r²SCAN+SOC run on BaPd₃Ga₄ (P4/mmm), V(Ga)⁰, 32 atoms per supercell, pure elements as reference (remark: doubtful: it includes the strain energy of another functional's geometry) finished: ΔE_f = 1.4 eV
DFT (r2SCAN) run on MgNi₃PdAg₄ (Imm2) finished: calculated density = 9.259 g cm⁻³, average nearest-neighbor distance ⟨d_NN⟩ = 2.599 Å, lattice parameter a = 3.840 Å, b = 8.314 Å, unit-cell edge length c = 8.294 Å, average nearest-neighbor distance around Pd (CN = 12) = 2.733 Å